Calculated properties

crystal, symmetry, system, theory, result
NbW2S4Te2, P1, -, optB88-vdW, density of states within about 0.4 eV of the Fermi level 0.435 states/eV per atom
PdNi2Ge4, R-3m, -, DFT-PBEsol, density of states within about 0.4 eV of the Fermi level 0.355 states/eV per atom
ZrTi₄VN₆, No. 1, "Vac(Ti)⁰ (site 4 of 4), 36-atom cell", rev-vdW-DF2, density of states within about 0.4 eV of the Fermi level 0.361 states/eV per atom
VNbO4, C2/m, -, DFT (LDA), density of states within about 0.4 eV of the Fermi level 0.494 states/eV per atom; spin polarisation near the Fermi level 94.10 %; largest spin moment on one atom 1.686 μB